{"formula": "Hf3SnS6Se2", "case": "ultrathin sheet", "xc": "DFT-PBEsol", "mixing energy relative to isostructural Sn2S3Se and Hf2S3Se sheets [meV per atom]": 42.76}